amorphous Ga-Zn-O with Ga:Zn = 1:1, O atom (bonded to 1 Ga and 3 Zn; 3.32 Å from the defect) at an O vacancy (charge 0; the missing O was bonded to 1 Ga and 2 Zn; nearest metals Zn at 1.4 Å, Ga at 1.7 Å, Zn at 1.9 Å, Ga at 3.1 Å and Ga at 3.4 Å) by DFT-r2SCAN (remark: such values missed their lab check; a learned potential made the glass; the sign means little, as η is near 1) -> ¹⁷O QCC (C_Q) 2.27 MHz, electric field gradient asymmetry parameter 0.95
amorphous Ga-Zn-O with Ga:Zn = 5:1, O atom (bonded to 1 Ga and 2 Zn; 3.30 Å from the defect) at interstitial H (charge -1; as a hydroxyl; nearest metals Ga at 2.5 Å, Ga at 2.5 Å, Ga at 2.5 Å, Zn at 2.6 Å and Ga at 3.2 Å) by LAK on r²SCAN geometries (remark: such values missed their lab check; a learned potential made the glass; metals trap two of the electrons) -> ¹⁷O QCC (C_Q) 4.89 MHz
amorphous Ga-Zn oxide (Ga:Zn = 2:1), O atom (bonded to 1 Ga and 2 Zn; 2.84 Å from the defect) at interstitial H (charge -1; as H on metal; nearest metals Zn at 1.6 Å, Zn at 1.7 Å, Zn at 2.8 Å, Ga at 3.0 Å and Zn at 3.1 Å) by HSE06 on r²SCAN geometries (remark: such values missed their lab check; a learned potential made the glass; usually not the lowest form at this charge) -> ¹⁷O QCC (C_Q) 4.48 MHz
amorphous In-Zn-O with In:Zn = 5:1, O atom (bonded to 3 In and 1 Zn; 2.90 Å from the defect) at interstitial H (charge +1; as a hydroxyl; nearest metals In at 2.6 Å, In at 2.6 Å, In at 2.6 Å, In at 2.8 Å and Zn at 2.8 Å) by DFT-r2SCAN (remark: such values missed their lab check; a learned potential made the glass; includes a lasting rearrangement of the glass) -> ¹⁷O QCC (C_Q) 2.55 MHz, electric field gradient asymmetry parameter 0.88